Computed values

formula, case, method, remark, result
gas-phase dissociative electron attachment e⁻ + RuMeF3 → RuF3⁻ + CH3, -, CCSD(T)//ωB97X-D3(BJ), not checked against measurements; a ground state's spin is unsure, thermochemical reaction threshold ΔE(0 K) -1.02 eV
perovskite SrTiO3 with 1 Zn for Ti and 1 O vacancy in 8 formula units, "lowest arrangement found, stress-free, space group Pm, pseudocubic axes a ≤ b ≤ c", LDA, the same calculation in PBEsol on the r2SCAN+rVV10 structure missed its lab check, high-frequency dielectric constant along a 5.77; optical dielectric constant along the b axis 5.85; cc component of the high-frequency dielectric tensor ε_∞ 5.89
gaseous CoCp, name: (cyclopentadienyl)cobalt, ωB97M-V//ωB97X-D3(BJ), -, "Co(3d) character of the hole left by vertical ionisation 92 %; C(2p) character of the hole left by vertical ionisation 6 %; r_rms (ionized orbital, vertical ionization) 1.0 Å"
amorphous In-Ga-Zn-O (In:Ga:Zn = 5:1:6), "O atom (bonded to 2 In and 2 Zn; 2.86 Å from the defect) at an O vacancy holding one H (charge -1; as H on metal; the missing O was bonded to 1 In, 1 Ga and 1 Zn; nearest metals In at 1.7 Å, In at 2.0 Å, In at 2.3 Å, Zn at 2.3 Å and Zn at 3.7 Å)", r2SCAN, "such values missed their lab check; a learned potential made the glass; the structure isn't a minimum in HSE06; metals trap two of the electrons, and in HSE06 such forms are almost never as stable as charge +1", ¹⁷O NMR quadrupolar coupling parameter C_Q 4.55 MHz; asymmetry parameter η of the electric field gradient tensor 0.37